Calculations on Al5GaP2As4 (space group P3m1) with WC yield a theoretical widest gap in the density of states around EF of 1.226 eV and a theoretical gap between the highest occupied and lowest unoccupied levels of 1.226 eV.
With DFT (r2SCAN), we obtain for InCa3Na3P4 (space group P6_3mc) a theoretical widest gap in the density of states around EF of 1.299 eV and a theoretical gap between the highest occupied and lowest unoccupied levels of 1.299 eV.
Calculations on the neutral potassium vacancy in CuK2P (space group Cmcm) (supercell of 32 atoms) with DD-RSH-CAM yield a theoretical widest gap in the density of states around EF of 1.791 eV, a total spin moment ms of the cell of 1 Bohr magnetons and a largest on-site spin moment of 0.163 Bohr magnetons.
Experimentally, SnGaCuSe4 (tetragonal) has a band gap of 1.42 eV. Calculations on SnGaCuSe4 (space group I-4) with DD-RSH-CAM yield a theoretical widest gap in the density of states around EF of 1.744 eV and a theoretical gap between the highest occupied and lowest unoccupied levels of 1.744 eV.